Computed values

r²SCAN run on SnPbSi₂Ge₄ (I4̄), -1% biaxial strain parallel to (001) finished: a = 5.825 Å, c-axis lattice parameter = 11.73 Å, mass density = 5.612 g/cm³, mean nearest-neighbor separation = 2.468 Å, distance from silicon to the closest atom in its first coordination shell = 2.400 Å, distance from Si to its farthest first-shell neighbor = 2.408 Å
GGA-PBE run on ordered Ga₀.₂Al₀.₈Sb (R3m) finished: a = 4.406 Å, c-axis lattice parameter = 53.91 Å, mass density = 4.323 g/cm³, mean nearest-neighbor separation = 2.696 Å, distance from aluminum to the closest atom in its first coordination shell = 2.696 Å, distance from Al to its farthest first-shell neighbor = 2.701 Å
PBE+D3(BJ) run on WPF (P-6m2), at 1 GPa finished: a = 2.803 Å, c-axis lattice parameter = 12.72 Å, mass density = 8.967 g/cm³, mean nearest-neighbor separation = 2.412 Å, average of the 3 shortest interatomic distances from the F site = 2.299 Å
DFT-LDA run on CrPdOSe (Cm) finished: a = 13.99 Å, b = 3.028 Å, c-axis lattice parameter = 5.139 Å, mass density = 7.799 g/cm³, mean nearest-neighbor separation = 2.059 Å, conventional-cell β = 97.56 deg
GGA-PBE run on MgZnO2 (Pm) finished: a = 5.259 Å, b = 3.040 Å, c-axis lattice parameter = 7.427 Å, mass density = 5.105 g/cm³, mean nearest-neighbor separation = 2.129 Å, conventional-cell β = 90.02 deg
GGA-PBE run on cubic STO (Pm3̄m) finished: a = 3.938 Å, mass density = 4.988 g/cm³, mean nearest-neighbor separation = 2.132 Å; vs lab value: a = 3.92 Å (single crystal), density 5.122 g/cm³ (293 K)
PBE+D3(BJ) run on InGa3Te4 (P3m1), +2% uniaxial strain along [1-100] finished: a = 4.191 Å, c-axis lattice parameter = 33.31 Å, mass density = 5.536 g/cm³, mean nearest-neighbor separation = 2.630 Å, distance from indium to the closest atom in its first coordination shell = 2.610 Å, distance from In to its farthest first-shell neighbor = 2.824 Å
r²SCAN run on Pb₃HfTi₂O₉ (Cmmm), at a pressure of 12 GPa finished: a = 5.547 Å, b = 16.63 Å, c-axis lattice parameter = 3.948 Å, mass density = 9.485 g/cm³, mean nearest-neighbor separation = 2.066 Å, distance from oxygen to the closest atom in its first coordination shell = 1.886 Å
GGA-PBE run on HfZrGeSiO8 (I-4) finished: a = 4.831 Å, c-axis lattice parameter = 10.61 Å, mass density = 6.685 g/cm³, mean nearest-neighbor separation = 1.799 Å
r²SCAN run on GeSi₂N₄ (R3m), at a pressure of 4 GPa finished: a = 5.549 Å, c-axis lattice parameter = 13.66 Å, mass density = 5.054 g/cm³, mean nearest-neighbor separation = 1.835 Å, distance from nitrogen to the closest atom in its first coordination shell = 1.782 Å, distance from N to its farthest first-shell neighbor = 1.959 Å
GGA-PBE run on NiAs-type molybdenum mononitride, under uniaxial strain of -3% in the [11̄00] direction finished: a = 2.800 Å, c-axis lattice parameter = 5.724 Å, mass density = 9.217 g/cm³, mean nearest-neighbor separation = 2.165 Å, distance from molybdenum to the closest atom in its first coordination shell = 2.165 Å, distance from Mo to its farthest first-shell neighbor = 2.174 Å; vs lab value: unstrained MoN (hexagonal): density 9.18 g/cm³ (theoretical (full) density)
GGA-PBEsol run on Ru4GeSi3 (R3), +4.5% uniaxial strain along [0001] finished: a = 6.588 Å, c-axis lattice parameter = 8.626 Å, mass density = 8.623 g/cm³, mean nearest-neighbor separation = 2.397 Å, distance from germanium to the closest atom in its first coordination shell = 2.492 Å, distance from Ge to its farthest first-shell neighbor = 2.985 Å
r²SCAN run on B2 LuAu (Pm-3m), -1% biaxial strain in the (111) plane finished: a = 3.496 Å, mass density = 14.46 g/cm³, mean nearest-neighbor separation = 3.014 Å, distance from gold to the closest atom in its first coordination shell = 3.014 Å, distance from Au to its farthest first-shell neighbor = 3.067 Å, εzz (z normal to the (111) plane) = 0.934 %; vs lab value: unstrained LuAu (CsCl type, Pm-3m): a = 3.495 Å (298 K)
GGA-PBE run on ordered Ge₀.₂₅Si₀.₇₅O₂ (C2/m) finished: a = 8.583 Å, b = 5.495 Å, c-axis lattice parameter = 4.303 Å, mass density = 4.661 g/cm³, mean nearest-neighbor separation = 1.787 Å, conventional-cell β = 90.50 deg
GGA-PBE run on CrNb₃N₄ (R3̄m) finished: a = 3.084 Å, c-axis lattice parameter = 30.05 Å, mass density = 7.786 g/cm³, mean nearest-neighbor separation = 2.159 Å
GGA-PBEsol run on Th2Zn17-type Th₂Co₁₇, under uniaxial strain of +3% in the [112̄0] direction finished: a = 8.240 Å, c-axis lattice parameter = 11.89 Å, mass density = 10.24 g/cm³, mean nearest-neighbor separation = 2.404 Å, distance from cobalt to the closest atom in its first coordination shell = 2.323 Å, distance from Co to its farthest first-shell neighbor = 2.930 Å